{"formula": "ordered Cs1.5Rb0.5CuP", "sg": "Pm, no. 6", "case": "-3.6% (100) biaxial strain, out-of-plane dimension fixed", "xc": "DFT-PBEsol", "calculated minimum direct band gap [eV]": 0.855}
{"formula": "V4Ni", "sg": "C2/m, no. 12", "case": "-3% isotropic strain within the (001) plane", "xc": "r2SCAN+rVV10", "cell volume per atom [Å³/atom]": 12.3}
{"formula": "1T-NbS2", "sg": "P-3m1", "xc": "r2SCAN+rVV10", "cell volume per atom [Å³/atom]": 19.5}
{"formula": "Ru2Cu3", "sg": "I4/mmm", "xc": "DFT-PBEsol", "remark": "without LO-TO splitting", "highest phonon wavenumber at q = 0 (without LO–TO splitting) [cm^-1]": 249}